Computed values

LaAg6Al2 (P4/mmm)
functional: DFT (r2SCAN)
interband ε2 (0.5 eV): 74
interband ε2 (0.75 eV): 60
interband ε2 (1 eV): 49
interband ε2 (1.25 eV): 30
interband ε2 (1.5 eV): 22
interband ε2 (2 eV): 14

Ti2Ge (P-62m)
functional: DFT (r2SCAN)
interband ε2 (0.5 eV): 44
interband ε2 (0.75 eV): 26
interband ε2 (1 eV): 33
interband ε2 (1.25 eV): 40
interband ε2 (1.5 eV): 34
interband ε2 (2 eV): 15

Ti3IrN (Pm-3m)
functional: DFT (r2SCAN)
interband ε2 (0.5 eV): 32
interband ε2 (0.75 eV): 34
interband ε2 (1 eV): 30
interband ε2 (1.25 eV): 26
interband ε2 (1.5 eV): 21
interband ε2 (2 eV): 20

Sr3Cu2As4 (C2/m)
functional: DFT (r2SCAN)
interband ε2 (3 eV): 11
interband ε2 (5 eV): 6.0

Ca2La2In2N (I41/amd)
functional: DFT (r2SCAN)
interband ε2 (3 eV): 9.6
interband ε2 (5 eV): 5.0

SrMg2Pd (Cmcm)
functional: DFT (r2SCAN)
interband ε2 (3 eV): 6.6
interband ε2 (5 eV): 2.2

Hf2Ir5Pt (Pbam)
functional: DFT (r2SCAN)
interband ε2 (0.5 eV): 78
interband ε2 (0.75 eV): 31
interband ε2 (1 eV): 34
interband ε2 (1.25 eV): 35
interband ε2 (1.5 eV): 27
interband ε2 (2 eV): 18

CaCu4Ag8 (I4/mmm)
functional: DFT (r2SCAN)
interband ε2 (0.5 eV): 70
interband ε2 (0.75 eV): 49
interband ε2 (1 eV): 30
interband ε2 (1.25 eV): 18
interband ε2 (1.5 eV): 8.8
interband ε2 (2 eV): 4.5

Sr3Ir2Sn4 (C2/m)
functional: DFT (r2SCAN)
interband ε2 (3 eV): 11
interband ε2 (5 eV): 6.7

Sr3Pd6As4P2 (Immm)
functional: DFT (r2SCAN)
interband ε2 (0.5 eV): 42
interband ε2 (0.75 eV): 32
interband ε2 (1 eV): 23
interband ε2 (1.25 eV): 14
interband ε2 (1.5 eV): 12
interband ε2 (2 eV): 12

La3Ni2Sn7 (Cmmm)
functional: DFT (r2SCAN)
interband ε2 (3 eV): 16
interband ε2 (5 eV): 8.0

Rh5B2 (C2/c)
functional: DFT (r2SCAN)
interband ε2 (3 eV): 14
interband ε2 (5 eV): 8.1

Ti2Ta2Pt (I4/mmm)
functional: DFT (r2SCAN)
interband ε2 (3 eV): 12
interband ε2 (5 eV): 13

Mn6FePt (P4/mmm)
functional: DFT (r2SCAN)
interband ε2 (3 eV): 22
interband ε2 (5 eV): 7.3

Sr3Rh4As4 (Pmmm)
functional: DFT (r2SCAN)
interband ε2 (3 eV): 7.8
interband ε2 (5 eV): 5.7

La5PtAu2 (Pbam)
functional: DFT (r2SCAN)
interband ε2 (3 eV): 5.5
interband ε2 (5 eV): 7.7

ScCuZn4 (Pmma)
functional: DFT (r2SCAN)
interband ε2 (3 eV): 14
interband ε2 (5 eV): 6.7

ScMoC2 (R-3m)
functional: DFT (r2SCAN)
interband ε2 (0.5 eV): 13
interband ε2 (0.75 eV): 11
interband ε2 (1 eV): 16
interband ε2 (1.25 eV): 21
interband ε2 (1.5 eV): 16
interband ε2 (2 eV): 19

CrMnAl4 (P4/mmm)
functional: DFT (r2SCAN)
interband ε2 (3 eV): 24
interband ε2 (5 eV): 12

Ba3NiC4 (C2/m)
functional: DFT (r2SCAN)
interband ε2 (3 eV): 4.3
interband ε2 (5 eV): 3.9

Ba2Pd4CuSb3 (P-4m2)
functional: DFT (r2SCAN)
interband ε2 (0.5 eV): 48
interband ε2 (0.75 eV): 28
interband ε2 (1 eV): 17
interband ε2 (1.25 eV): 14
interband ε2 (1.5 eV): 14
interband ε2 (2 eV): 11

NiRh (C2/m)
functional: DFT (r2SCAN)
interband ε2 (3 eV): 14
interband ε2 (5 eV): 5.0

LaYSb (P4/nmm)
functional: r2SCAN+rVV10
interband ε2 (0.5 eV): 17
interband ε2 (0.75 eV): 20
interband ε2 (1 eV): 22
interband ε2 (1.25 eV): 17
interband ε2 (1.5 eV): 13
interband ε2 (2 eV): 11

W3Pt2N (P4132)
functional: DFT (r2SCAN)
interband ε2 (3 eV): 24
interband ε2 (5 eV): 11